DFT results

formula  symmetry  case  method  remark  result  lab value
C10H10Cl2CdN6O2  P-1  at 2 GPa  r²SCAN+D3(BJ)  -  length of lattice vector a 3.596 Å; cell parameter along the b axis 6.208 Å; c 14.03 Å; ρ_calc 2.356 g/cm^3; ⟨d_NN⟩ 1.271 Å; shortest Cd–X distance (X in the first shell) 2.385 Å  -
Ti2W2CoPt3Si8  #12  -  SevenNet-0 (machine-learned potential)  doubtful: it relaxed to a cell whose proportions differ from the given one's by over 8%  atomic volume 14.4 Å3/atom  -
SnGeSi2O8  P3  -  PBEsol  -  effective mass of electrons 0.64 m0  -
Co3AgCu2Au2  #160  -  SevenNet-0 (machine-learned potential)  -  E_form 0.26 eV per atom  -
TiZrAl4  #216  -  HSE06  doubtful: it includes the strain energy of another functional's geometry  E_form -0.49 eV per atom  -
NaHS  P4/nmm  -  RPA@r²SCAN  -  E_form -0.87 eV per atom  NaHS (II, R-3m): formation enthalpy -56.5 kcal/mol
BaSr2AlO4F  #140  -  DD-PBE0  -  theoretical min. direct gap 7.464 eV  -
Ag10Te4SeS  #5  external pressure of 4.5 GPa  r2SCAN  -  atomic volume 23.3 Å3/atom  -
AgCu2I4  #111  -  PBEsol+D3(BJ)  -  N(E) within ~0.2 eV of E_F 0.819 states/eV per atom  -
C20H12F2N4O4  #15  +0.5% equibiaxial strain in (100)  HSE06+D3(BJ)  -  effective mass of electrons 8.52 m0  -
La6In3PSe2  C2/m  -  PBEsol  -  Debye temperature from elastic constants 212.6 K  -
VFe3  I4/mmm  -  PBEsol+DMFT  -  largest screened d-shell local moment in the paramagnetic phase 1.558 μ_B; max. d-shell μ_inst 2.268 μ_B; QP mass enhancement 3.169  -
Co6Zn3Al2Ga  #65  -  HSE06  -  atomic volume 11.4 Å3/atom  -
La2NiPtO6  #14  ferromagnetic  PBEsol  -  net magnetization 0.20 μ_B/atom  -
ilmenite-type zinc metagermanate  -  -1.5% equibiaxial strain in (11-20)  r2SCAN  -  c 13.66 Å; ρ_calc 6.354 g/cm^3; ⟨d_NN⟩ 1.888 Å; shortest O–X distance (X in the first shell) 1.857 Å; maximum distance from O to its first-shell neighbors 1.998 Å; (11-20) out-of-plane strain 1.106 %  ZnGeO3 (ilmenite type, high-pressure phase, R-3): a = 4.957, c = 13.86 Å
BaCa2NP  P4/mmm  -  TPSS  -  E_form -0.91 eV per atom  -
Mg4ZnSe5  #160  -  PBEsol  -  orientationally averaged effective hole mass (harmonic average) 0.452 m0; polycrystalline shear modulus in the Voigt-Reuss-Hill approximation 16.65 GPa; isotropic Young's modulus in the Voigt–Reuss–Hill (VRH) scheme 45.03 GPa; C11 78.12 GPa; C12 38.70 GPa  -
Cd3Zn2S2Te3  #44  -  Stillinger-Weber (force field)  without LO-TO splitting  highest Γ-point phonon frequency 405 cm-1  -
MgCd3Ta2Pd18  #107  -  HSE06  -  theoretical band gap 0.00 eV  -
In2AlSb3  #63  -  r2SCAN  doubtful: it relaxed to a cell whose proportions differ from the given one's by over 8%  E_form -0.01 eV per atom  -
Mn6FeInO2  #225  -  PBEsol  -  E_form -0.25 eV per atom  -
KNiGaF6  #149  -  HSE06  -  net magnetization 0.22 μ_B/atom  -
Mo2V2S3Te5  #156  -  vdW-DF2  -  net magnetization 0.17 μ_B/atom  -
TaCoSi  #63  -  PET-OMat-S (machine-learned potential)  -  bulk elastic modulus 227 GPa  -
Fe2CoPdNi4  #123  -  SevenNet-0 (machine-learned potential)  -  C44 65.99 GPa; Voigt-Reuss-Hill Poisson ratio ν_VRH 0.385; longitudinal wave velocity of the polycrystalline aggregate 4.975 km s⁻¹; S-wave velocity of the polycrystalline material 2.153 km s⁻¹; Debye temperature from elastic constants 319.8 K  -
Pb3SnS4  #15  -  r2SCAN  -  theoretical band gap 0.35 eV  -
TiAg6Al6  #71  -  PET-OMat-S (machine-learned potential)  without LO-TO splitting  highest Γ-point phonon frequency 312 cm-1  -
Zr2AuZn3  #166  -  PBEsol  -  atomic volume 16.7 Å3/atom  -
W5Mo4Fe  P4/mmm  -  r2SCAN  -  N(E) within ~0.2 eV of E_F 0.492 states/eV per atom; DOS spin polarization near E_F -12.02 %; largest single-site spin moment (m_max) 2.483 μ_B  -
TiVNiSi3  #38  -  MACE-MPA-0 (machine-learned potential)  -  polycrystalline shear modulus in the Voigt-Reuss-Hill approximation 62.63 GPa; isotropic Young's modulus in the Voigt–Reuss–Hill (VRH) scheme 166.3 GPa; Voigt-Reuss-Hill Poisson ratio ν_VRH 0.328; longitudinal wave velocity of the polycrystalline aggregate 6.817 km s⁻¹; S-wave velocity of the polycrystalline material 3.450 km s⁻¹; Debye temperature from elastic constants 493.3 K  -
Ta2Ni2AlIn  #115  -  PBEsol  -  bulk elastic modulus 167 GPa  -
Nb3Mo3PbGe  #146  -  PBEsol  without LO-TO splitting  highest Γ-point phonon frequency 260 cm-1  -